Computed values

Crystal & Symmetry & System & Method & Remark & Result \\
\hline
a-InGaZnO$_{4}$ & - & In atom (neighbours O at 2.04, 2.09, 2.09 and 2.60 Å; nearest metal Ga at 3.20 Å; 1.72 Å from the defect) at an O vacancy (charge +1; the missing O was bonded to 2 In and 1 Ga; nearest metals In at 1.7 Å, Ga at 1.9 Å, In at 2.3 Å, Ga at 3.7 Å and Ga at 3.7 Å) & DFT-r2SCAN & not checked against measurements; a learned potential made the glass; this method's Ga and In couplings were 30 to 70% too small in two measured radicals; the isotropic part lacks core polarization; this form is never the stable one in HSE06 & a$_{iso}$(¹¹⁵In) 999 MHz; ¹¹⁵In HFCC (smallest-magnitude principal component) 935 MHz; intermediate-magnitude principal value of the ¹¹⁵In hyperfine tensor 939 MHz; principal value of A(¹¹⁵In) with the largest magnitude 1123 MHz \\
ceria (CeO2) & Fm-3m & interstitial Cr & r2SCAN with HSE06 band edges & a lower state may be missing; a further charge may be stable & lowest thermodynamically stable charge state 1 e \\
reaction Ti(C6H6)* → Ti(cyclo[CCHCHCHCHCH])* + H* on N/Ti-terminated TiN(100) & - & - & harmonic transition-state theory on r2SCAN+rVV10//rev-vdW-DF2 & the same calculation in rev-vdW-DF2 missed its lab check on barriers & log10 of the forward rate constant in s⁻¹ at 200 °C -2.5; log10 of the forward rate constant in s⁻¹ at 300 °C 0.1; log10 of the forward rate constant in s⁻¹ at 400 °C 1.9; log10 of the reverse reaction rate per site in s⁻¹ at unit coverages and 300 °C 6.9 \\
GaAs & - & Bi$_\text{Ga}$ center, with 1 × 10²⁰ cm⁻³ of charge-neutral defects & PBEsol (partly with r2SCAN force constants) + T-matrix and Boltzmann transport & the same calculation in r2SCAN missed its lab check; from a small supercell, whose images affect the defect strongly & mean inverse phonon lifetime at 0.5 THz from the defect mass difference alone 0.062 ns⁻¹; mean inverse phonon lifetime at 1 THz from the defect mass difference alone 2.1 ns⁻¹; mean inverse phonon lifetime at 1.5 THz from the defect mass difference alone 72 ns⁻¹; mean inverse phonon lifetime at 2 THz from the defect mass difference alone 39 ns⁻¹; mean inverse phonon lifetime at 3 THz from the defect mass difference alone 24 ns⁻¹; mean inverse phonon lifetime at 4 THz from the defect mass difference alone 16 ns⁻¹ \\